crystal & space group & system & theory & remark & result \\
\hline
SrCdS$_2$O$_8$ & R-3 & cell parameters taken from SrMgS$_2$O$_8$ & RS-DDH & - & theoretical E$_g$ (direct) 8.782 eV \\
V$_3$Mn$_2$Fe & P4/mmm & - & GGA-PBEsol & - & cell volume per atom 11.4 Å³/atom \\
MgTiIrPt & I-4m2 & - & HISS & - & D(E) averaged from about 0.2 eV below to about 0.2 eV above E$_F$ 0.205 states/eV per atom; average v$_F$ 8.655 10⁵ m/s \\
Ti$_3$In & Pm-3m & - & PBEsol+DMFT & - & largest long-lived d-shell local moment in the paramagnetic state 0.300 μ_B; maximum short-time (τ = 0) d-shell moment 1.699 μ_B; mass enhancement m*/m 1.326 \\
In$_2$Al$_4$N$_3$As$_3$ & P3m1 & cell parameters taken from In$_2$Al$_4$N$_3$P$_3$ & MACE-MPA-0 (machine-learned potential) & - & softest optical mode frequency at q = 0 (negative if unstable) 39.85 1/cm \\
InN & P-6m2 & - & DFT-LDA & - & D(E) averaged from about 0.2 eV below to about 0.2 eV above E$_F$ 0.179 states/eV per atom; average v$_F$ 3.938 10⁵ m/s \\
Ti$_3$SSe$_5$ & P3m1 & - & r2SCAN+D3(BJ) & - & softest optical mode frequency at q = 0 (negative if unstable) 25.52 1/cm \\
CsCl-type LuZn & - & - & HSE & - & D(E) averaged from about 0.4 eV below to about 0.4 eV above E$_F$ 0.540 states/eV per atom; highest zone-center phonon frequency of the computed cell 140.6 1/cm \\
Rb4ClBr3 & Pm-3m & +2.4% uniaxial strain along [110] & HSE & - & D$_{calc}$ 3.086 g/cm³; mean nearest-neighbour distance 3.446 Å; minimum first-shell distance around Cl 3.446 Å; longest Cl bond length in the first coordination shell 3.472 Å; strain averaged over the two transverse directions -0.755 % \\
PdAuIn$_2$ & Fm-3m & - & PET-OMAD-S (machine-learned potential) & without LO-TO splitting & maximum zone-center phonon frequency (no LO-TO splitting) 129 1/cm \\
InAlSTe & Pm & under biaxial strain of -0.5% in the (001) plane & GGA-PBEsol & - & static relative permittivity 21.9 \\
Mn2FeCoAl8 & I4/mmm & - & GGA-PBEsol & - & D$_{calc}$ 4.777 g/cm³; mean nearest-neighbour distance 2.489 Å; length of lattice vector a 4.247 Å; c 16.98 Å; average distance from Fe to its 8 nearest neighbors 2.485 Å; average distance from Co to its 8 nearest neighbors 2.485 Å \\
Rb$_3$BAs$_2$ & C2/c & - & GGA-PBEsol & - & static relative permittivity 9.3 \\
BaGeAs$_2$O$_8$ & C2/m & under biaxial strain of -1% in the (001) plane & HSE & - & theoretical E$_g$ (direct) 5.216 eV \\
Rb$_2$K$_2$OBr$_2$ & I4/mmm & - & HSE & - & formation energy -1.55 eV per atom \\
Ba$_3$Sr$_3$As$_2$PBr$_3$ & Cm & - & GGA-PBEsol & - & formation energy -1.65 eV per atom \\